First-principles data

Within optB88-vdW, ReMoS<sub>4</sub> in R3m, rhombohedral is found to have a volume of 18.5 Å³/atom. Within GGA-PBEsol, MoW<sub>2</sub>Nb in Pmmm, orthorhombic is found to have a density of states within about 0.2 eV of the Fermi level of 0.418 states/eV per atom and a mean Fermi velocity of 7.674 10⁵ m/s. Within GGA-PBEsol, a 2D sheet of arsenic trisulfide (uniaxial strain ε<sub>yy</sub> = +2%, y in-plane and ⊥ shortest lattice vector) is found to have an energy relative to the unstrained cell of 1.999 meV/atom and a uniaxial stress, positive in tension of 0.726 N/m. Within SevenNet-0 (machine-learned potential), LaMnCrIr2As12 in P-1 is found to have a bulk modulus of 117 GPa.